DFT results

Within r2SCAN meta-GGA, tetragonal YCu4P3 (space group No. 123) is found to have a nearest neighbours (P–P) of 2.23 Å, a nearest neighbours (Cu–P) of 2.35 Å and a nearest neighbours (Y–P) of 3.01 Å.
tetragonal Gd2VO4(PO4) (space group No. 119) was studied in r2SCAN meta-GGA, where its net magnetic moment equals 0.0 μB per atom.